{"compound": "Hf0.5Zr0.5O2 in the tetragonal P42/nmc phase with 12.5% titanium substitution on the cation sublattice", "system": "in-plane lattice fixed to the polar phase's (111) plane at -2% biaxial strain, most stable orientation of this phase, one Hf14Zr14Ti4O64 special quasirandom structure", "method": "r2SCAN+rVV10", "remark": "the tetragonal cell is distorted, and is tetragonal only on average", "effective coordination number of O": 3.1, "mean bond length of O [Å]": 2.096}
{"compound": "(Li, B)-codoped ZnO in the rocksalt structure (4.17% and 4.17% of cation sites, respectively)", "system": "fully relaxed, single Zn44Li2B2O48 SQS", "method": "r2SCAN+rVV10", "effective coordination number of O": 5.1, "mean bond length of O [Å]": 2.019}
{"compound": "rock salt Zn0.67Mg0.33O with Si on 2.08% of the cation sites and compensating vacancies on 2.08% of the cation sites", "system": "stress-free, one quasi-random Zn30Mg16SiO48 cell", "method": "r2SCAN+rVV10", "effective coordination number of O": 5.7, "mean bond length of O [Å]": 2.099}
{"compound": "Ba+Nb co-substituted ZrO2 with the tetragonal P42/nmc structure (cation-site fractions: 6.25% Ba, 12.5% Nb)", "system": "fully relaxed, single Zr26Nb4Ba2O64 SQS", "method": "r2SCAN+rVV10", "remark": "the tetragonal cell is distorted, and is tetragonal only on average", "effective coordination number of O": 2.9, "mean bond length of O [Å]": 2.113}